DFT results

[PBEsol] V2Ir3Al (P4/mmm, no. 123), point defect Cd_{Al}, substitution level 1/4 (remark: doubtful): substitution energy E_sub = 2.6 eV
[PET-OMAD-S (machine-learned potential)] Cd7S6Se (P1, no. 1), point defect Hg_{Cd} (site 4 of 7), substitution level 1/14: substitution energy E_sub = 0.9 eV
[WC] AlSnO3 (P-31m, no. 162), point defect Ge_{Al}, substitution level 1/6 (remark: doubtful: it includes the strain energy of another functional's geometry): substitution energy E_sub = 4.1 eV
[PBEsol] Cs2NbSeCl5 (I4mm), S substituting for Se, 1 in 4: substitution energy E_sub = -0.4 eV
[r2SCAN] BaNb4O6 (P4/mmm), Ca substituting for Ba, 1 in 4: substitution energy E_sub = 1.0 eV
[r2SCAN] K3H2F (Immm), Se substituting for F, 1 in 5: substitution energy E_sub = 5.2 eV
[PET-OMat-S (machine-learned potential)] Sc2Zr2BiAs (I4mm, no. 107), point defect Pb_{Bi}, substitution level 1/5: substitution energy E_sub = 0.4 eV
[r2SCAN] Zr2WTi2C5 (R-3m, no. 166), point defect B_{C} (next to 6 Ti), substitution level 1/20: substitution energy E_sub = 1.1 eV